Simulation summary

crystal  case  method  energy difference ΔE between the second-lowest and lowest electronic configurations found at a separation of 1.6 Å [eV]  energy difference ΔE between the second-lowest and lowest electronic configurations found at a separation of 1.8 Å [eV]  energy difference ΔE between the second-lowest and lowest electronic configurations found at a separation of 2 Å [eV]
an isolated pair of neutral B and La atoms  lowest electronic state found  scalar-relativistic r2SCAN  0.69  0.27  0.07